HISS+SOC gives a (100)-oriented surface of GaInCu<sub>2</sub>Se<sub>2</sub>Te<sub>2</sub> (space group #5) (5.9 Å film) a conduction band minimum below the vacuum level of 3.57 eV.

GGA-PBEsol predicts that a (010)-oriented surface of double perovskite ScCa<sub>2</sub>SbO<sub>6</sub> (8.5 Å film) has a conduction band minimum below the vacuum level of 3.92 eV.

LDA predicts that a nanosheet of PtSnHfSe<sub>6</sub> (space group #8) (1 layer) has a conduction band minimum below the vacuum level of 5.05 eV.

GGA-PBEsol predicts that a (010)-oriented surface of InCdAgS<sub>3</sub> (space group #8) (8.1 Å film) has a conduction band minimum below the vacuum level of 4.49 eV.

PBEsol+D3(BJ) gives a (010)-oriented surface of Cd<sub>2</sub>MgSTe<sub>2</sub> (space group #8) (11.0 Å film) a conduction band minimum below the vacuum level of 3.66 eV.

LDA predicts that a (010)-oriented surface of orthorhombic GaAgS<sub>2</sub> (7.9 Å film) has a conduction band minimum below the vacuum level of 4.45 eV.

GGA-PBEsol gives a nanosheet of ScSb<sub>5</sub>Se<sub>6</sub>Te<sub>3</sub> (remark: doubtful) a conduction band minimum below the vacuum level of 3.95 eV.

GGA-PBEsol gives a (10-11)-oriented surface of ordered Sn<sub>0.5</sub>Ge<sub>0.5</sub> (space group #194) (10.9 Å film, hydrogen-capped) a conduction band minimum below the vacuum level of 3.95 eV.

SCAN gives the (111) surface of vacancy-ordered double perovskite Cs2TeCl6 (space group Fm-3m) (18.1 Å film) a conduction band minimum below the vacuum level of 3.41 eV.

LDA gives a (100)-oriented surface of NbNaK<sub>2</sub>Se<sub>4</sub> (space group #121) (4.0 Å film) a conduction band minimum below the vacuum level of 3.98 eV.

TPSS gives the (100) surface of NaLiTe (space group Pnma) (11.4 Å film) a conduction band minimum below the vacuum level of 3.47 eV.

HSE12s predicts that a (001)-oriented surface of β-BiCsS<sub>2</sub> (space group #14) (10.8 Å film) has a conduction band minimum below the vacuum level of 2.30 eV.

mTASK predicts that a nanosheet of Ga<sub>4</sub>In<sub>2</sub>Te<sub>5</sub>Se (space group #8) (1 layer) (remark: doubtful) has a conduction band minimum below the vacuum level of 2.86 eV.

r²SCAN predicts that a (001) thin film of GaNiO<sub>3</sub> (about 9 Å thick ({0001} on the underlying hexagonal axes), with Al for the outermost Ga) has a conduction band minimum below the vacuum level of 5.17 eV.

HSE12s gives a (10-10)-oriented surface of LaNa<sub>3</sub>Cl<sub>6</sub> (space group #148) (8.1 Å film) a conduction band minimum below the vacuum level of 2.05 eV.

r²SCAN predicts that a (11-20)-oriented surface of InScSe<sub>2</sub> (space group #166) (7.7 Å film) has a conduction band minimum below the vacuum level of 3.53 eV.

GGA-PBEsol gives the (010) surface of AgIn2Te3I (space group Cm) (6.7 Å film) a conduction band minimum below the vacuum level of 4.33 eV.

GGA-PBEsol predicts that the (101) surface of Hg2SiS4 (space group I-42m) (15.1 Å film) has a conduction band minimum below the vacuum level of 4.73 eV.

HSE gives a (010)-oriented surface of Sn<sub>3</sub>GeSi<sub>2</sub> (space group #8) (4.2 Å film, hydrogen-capped) a conduction band minimum below the vacuum level of 2.84 eV.

PBEsol+D3(BJ) predicts that a (001)-oriented surface of SnCaBa (space group #62) (19.1 Å film) has a conduction band minimum below the vacuum level of 1.03 eV.

r²SCAN+D3(BJ)-ATM gives a nanosheet of BiNO<sub>4</sub> (space group #39) (1 layer) a conduction band minimum below the vacuum level of 5.11 eV.

GGA-PBEsol predicts that a (110)-oriented surface of La<sub>2</sub>Si<sub>2</sub>O<sub>7</sub> (space group #12) (5.7 Å film) has a conduction band minimum below the vacuum level of 1.71 eV.

r²SCAN gives a nanosheet of Pt<sub>2</sub>SnTiSe<sub>8</sub> (space group #8) (1 layer) a conduction band minimum below the vacuum level of 4.86 eV.

LDA gives the (101) surface of Pb2SeTe (space group I41/amd) (11.2 Å film) a conduction band minimum below the vacuum level of 4.05 eV.

HSE predicts that a (111)-oriented surface of MnCs<sub>2</sub>Br<sub>6</sub> (space group #225) (12.2 Å film) has a conduction band minimum below the vacuum level of 5.40 eV.

HSE predicts that a Hf substitutional on Zr (Hf<sub>Zr</sub>) in a sheet of ZrSe<sub>2</sub>I<sub>2</sub> (25% Hf) has a conduction band minimum below the vacuum level of 4.17 eV.

r²SCAN+rVV10 gives a (11-20)-oriented surface of PdSrF<sub>6</sub> (space group #166) (10.9 Å film) a conduction band minimum below the vacuum level of 6.71 eV.

GGA-PBEsol predicts that a (11-20)-oriented surface of OsCrTlO<sub>6</sub> (space group #149) (10.2 Å film) has a conduction band minimum below the vacuum level of 5.62 eV.

MS1 predicts that a (010)-oriented surface of GaInBP<sub>3</sub> (space group #8) (9.1 Å film) has a conduction band minimum below the vacuum level of 4.13 eV.

HSE gives a (100)-oriented surface of ZnBeGe<sub>2</sub>As<sub>4</sub> (space group #82) (8.3 Å film) a conduction band minimum below the vacuum level of 4.37 eV.

HISS predicts that a (100) thin film of TlHgCl (about 9 Å thick (on the ordered crystal's own axes), with Br for the outermost Cl) has a conduction band minimum below the vacuum level of 3.90 eV.

HSEsol gives a (010)-oriented surface of CdK<sub>2</sub>CsF<sub>5</sub> (space group #71) (9.6 Å film) a conduction band minimum below the vacuum level of 2.74 eV.